{"formula": "In₄P₃As", "sg": "R3m, rhombohedral", "case": "neutral Inᵢ center, periodic cell with 32 atoms", "xc": "GGA-PBE", "largest displacement of a host atom [Å]": 0.365}
{"formula": "In3Al2As3Sb2", "sg": "Cm", "case": "neutral In interstitial, 30-atom cell", "xc": "GGA-PBE", "largest displacement of a host atom [Å]": 0.270}
{"formula": "Pb2TiNbO6", "sg": "P4/mmm", "case": "neutral O interstitial, 30-atom cell", "xc": "GGA-PBEsol", "largest displacement of a host atom [Å]": 1.056}
{"formula": "MgCu₂ Laves phase", "case": "neutral Oᵢ center, periodic cell with 24 atoms", "xc": "GGA-PBE", "largest displacement of a host atom [Å]": 0.206}